r2SCAN run on ZrSnSi (C2/c) finished: shear modulus = 61 GPa, Young's modulus = 154 GPa
r2SCAN run on Ni3Fe4 (P-1) finished: volume = 11.3 Å³/atom